First-principles data

Compound	Symmetry	Functional	Magnetic moment [μB/atom]
RbGeIO6	No. 149	r2SCAN+rVV10	0.00
lutetium bismuth oxide LuBiO3	No. 37	r2SCAN+rVV10	0.00
Ca4SeS3	P2/c	r2SCAN+rVV10	0.00
Li2Ag3Ni2F10	I4/mmm	r2SCAN+U	0.00
anti-CdI2-type silver subfluoride	-	HSE06	0.00
nickel tellurite (NiTeO3)	No. 62	r2SCAN+rVV10	0.00
half-Heusler NbRhSn	-	PBE	0.00
cesium palladium gallium selenide CsPdGaSe3	No. 63	r2SCAN	0.00
KLiSi2O5	No. 9	PBEsol	0.00
lithium tantalum telluride Li3TaTe4	No. 215	r2SCAN	0.00
AgSbTe2	R-3m	HSE06	0.00
barium gold oxide Ba2Au2O5	No. 84	PBE	0.00
lithium cobalt fluoride Li2CoF6	No. 136	r2SCAN	0.00
copper(II) sulfide (CuS)	No. 164	r2SCAN+rVV10	0.00
K3Au3Sb2	R-3m	PBE	0.00
Ca2NiUO6	R3	r2SCAN+U	0.00